Simulation summary

## AuCuSn<sub>2</sub> (P-3m1, no. 164)
SevenNet-0 (machine-learned potential) results
bulk modulus K: 75 GPa

## antifluorite Li2Te (Fm-3m)
LDA (VWN) results
orientationally averaged effective hole mass (harmonic average): 0.451 m0